Computed values

compound, case, theory, remark, result
an O vacancy with added H near the interface of Al-doped HfO2/SiO2 on Si(001), "0.5 Å into the amorphous SiO2 from interface 2, the first interface of SiO2 with HfO2", hybrid DFT (HSE06), one site in one model; includes a wider rearrangement of the stack; not checked against measurements, "E_bind of H (isolated-atom reference, positive = stable against loss of the atom), same charge +1 with and without the atom 4.18 eV; Eb vs. free H atom (EF = EV of Si, positive if bound) 2.73 eV; E_bind (isolated H atom reference, EF = EV + Eg/2 of Si, > 0 if bound) 2.17 eV"
substitutional C at the O site with added H near the interface between amorphous Al2O3 and bixbyite In2O3(001), 2.5 Å past interface 1 into the bixbyite In2O3, DFT (r2SCAN), one site in one model; includes a wider rearrangement of the stack; not checked against measurements, "E_bind of H (isolated-atom reference, positive = stable against loss of the atom), same charge +2 with and without the atom 1.35 eV"
Zn on Ga's site with added H near the interface of Si3N4 on the polar faces of GaN, "distance from interface 1 3.5 Å, within GaN, (0001) Ga-face in contact with Si3N4", HISS, one site in one model; its depth differs with its charge; not checked against measurements, "E_bind of H (isolated-atom reference, positive = stable against loss of the atom), same charge 0 with and without the atom 4.80 eV; Eb vs. free H atom (EF = EV of GaN, positive when bound) 4.80 eV; E_bind(H) (isolated-atom reference, exothermic positive, EF at midgap of GaN) 3.76 eV; hydrogen binding energy referenced to the isolated atom in the n-type limit (Fermi energy at the CBM of GaN, positive if favorable) 1.73 eV"
V_O + H near the GeO2/Ge(001) interface, "within non-crystalline GeO2, 0.4 Å from interface no. 1", hybrid DFT (HSE06), one site in one model; not checked against measurements, "E_bind of H (isolated-atom reference, positive = stable against loss of the atom), same charge +1 with and without the atom 3.09 eV; Eb vs. free H atom (EF = EV of Ge, positive if bound) 2.67 eV"
P on Si's site with added H near the interface of SiO2 on Si0.75Ge0.25(001) strained to Si, 3.5 Å from interface 1 on the Si0.75Ge0.25 side, HISS, one site in one model; the passivant doesn't stay bonded at the defect; not checked against measurements, "Eb vs. free H atom (EF = EV of Si0.75Ge0.25, positive when bound) 1.14 eV; E_bind(H) (isolated-atom reference, exothermic positive, EF at midgap of Si0.75Ge0.25) 1.34 eV; hydrogen binding energy referenced to the isolated atom in the n-type limit (Fermi energy at the CBM of Si0.75Ge0.25, positive if favorable) 1.93 eV"
C-for-O substitution with extra H near the interface of a-SiO2 capping a-InGaZnO4 (model 2), "within non-crystalline InGaZnO4, 6.6 Å from interface no. 1", DFT (r2SCAN), one site in one model; includes a wider rearrangement of the stack; an unsure charge correction; the passivant doesn't stay bonded at the defect; its depth differs with its charge; not checked against measurements, "energy required to remove the H atom to a free atom, with the Fermi level at the VBM of amorphous InGaZnO4 4.81 eV; E_bind of H (isolated-atom reference, positive = stable against loss of the atom), EF at mid-gap of amorphous InGaZnO4 4.05 eV; energy released on binding a free H atom, with the Fermi level at the conduction-band minimum of amorphous InGaZnO4 3.30 eV"
a Ga vacancy with added H near the interface of pseudomorphic Al0.25Ga0.75N on GaN(0001), "4.2 Å into the Al0.25Ga0.75N from interface 1, the Ga face, (0001), of GaN against Al0.25Ga0.75N", DFT (r2SCAN), one site in one model; the defect moves or rebonds away from this site; a broken-symmetry spin state; not checked against measurements, "Eb vs. free H atom (EF = EV of GaN, positive when bound) 4.62 eV"
V_N–H pair near the Al2O3/GaN(0001) heterointerface, "distance from interface 1 1.5 Å, within GaN, (0001) Ga-face in contact with Al2O3", DFT (r2SCAN), one site in one model; the defect moves or rebonds away from this site; includes a wider rearrangement of the stack; the passivant doesn't stay bonded at the defect; its depth differs with its charge; not checked against measurements, "E_bind of H (isolated-atom reference, positive = stable against loss of the atom), same charge +3 with and without the atom 0.96 eV; E_bind of H (isolated-atom reference, positive = stable against loss of the atom), same charge +2 with and without the atom 2.87 eV; Eb vs. free H atom (EF = EV of GaN, positive when bound) 2.80 eV; E_bind(H) (isolated-atom reference, exothermic positive, EF at midgap of GaN) 2.09 eV"
C_O with added H near the a-HfO2/a-InGaZn4O7 interface, "within non-crystalline InGaZn4O7, 3.7 Å from interface no. 1", hybrid DFT (HSE06), one site in one model; includes a wider rearrangement of the stack; an unsure charge correction; the passivant doesn't stay bonded at the defect; not checked against measurements, "E_bind of H (isolated-atom reference, positive = stable against loss of the atom), EF at mid-gap of amorphous InGaZn4O7 4.63 eV; energy released on binding a free H atom, with the Fermi level at the conduction-band minimum of amorphous InGaZn4O7 3.40 eV"
C on O's site with added H near the interface of amorphous Al2O3 on amorphous InGaZn4O7, 1.9 Å into the amorphous InGaZn4O7 from interface 1, hybrid DFT (HSE06), one site in one model; includes a wider rearrangement of the stack; not checked against measurements, "E_bind of H (isolated-atom reference, positive = stable against loss of the atom), same charge +3 with and without the atom 2.30 eV; E_bind of H (isolated-atom reference, positive = stable against loss of the atom), same charge +1 with and without the atom 3.18 eV; E_bind of H (isolated-atom reference, positive = stable against loss of the atom), same charge -1 with and without the atom 2.72 eV; energy released on binding a free H atom, with the Fermi level at the conduction-band minimum of amorphous InGaZn4O7 2.54 eV"
C_O with added H near the a-Al2O3/a-InGaZnO4 interface, "within non-crystalline InGaZnO4, 3.5 Å from interface no. 2", HISS, one site in one model; a nearby site is lower; a lower state of another sort isn't counted; includes a wider rearrangement of the stack; an unsure charge correction; not checked against measurements, "E_bind of H (isolated-atom reference, positive = stable against loss of the atom), same charge +4 with and without the atom 0.97 eV; energy released on binding a free H atom, with the Fermi level at the conduction-band minimum of amorphous InGaZnO4 3.82 eV"
O-deficient site (V_O) with added H close to the a-La2O3/a-SiO2 interface, "within non-crystalline La2O3, 6.1 Å from interface no. 1", HISS, one site in one model; includes a wider rearrangement of the stack; not checked against measurements, "E_bind of H (isolated-atom reference, positive = stable against loss of the atom), same charge +1 with and without the atom 3.44 eV; energy released on binding a free H atom, with the Fermi level at the conduction-band minimum of amorphous La2O3 1.63 eV"
H-containing Si vacancy near the interface of Si4O5N2 on (001) Si, "1.0 Å deep in Si, measured from interface 1", DFT (r2SCAN), one site in one model; a nearby site is lower; a lower state of another sort isn't counted; the defect moves or rebonds away from this site; not checked against measurements, "E_bind of H (isolated-atom reference, positive = stable against loss of the atom), same charge -1 with and without the atom 3.47 eV"
La on Si's site with added H near the interface of nitrided SiO2 on the polar faces of 4H-SiC, "Si-face 4H-SiC(0001)/nitrided SiO2 interface 1, 2.9 Å on the 4H-SiC side", HISS, one site in one model; a broken-symmetry spin state; not checked against measurements, "E_bind of H (isolated-atom reference, positive = stable against loss of the atom), same charge +2 with and without the atom 1.88 eV; BE vs. free H atom (EF at 4H-SiC VB edge, positive = bound) 1.88 eV"
an O vacancy with added H near the interface of Al2SiO5 on GaN(0001), "0.8 Å into the amorphous Al2SiO5 from interface 1, the Ga face, (0001), of GaN against Al2SiO5", hybrid DFT (HSE06), one site in one model; a lower structure may be missing; the passivant doesn't stay bonded at the defect; not checked against measurements, "E_bind of H (isolated-atom reference, positive = stable against loss of the atom), same charge +2 with and without the atom 0.64 eV; Eb vs. free H atom (EF = EV of GaN, positive when bound) 4.75 eV; E_bind(H) (isolated-atom reference, exothermic positive, EF at midgap of GaN) 3.15 eV"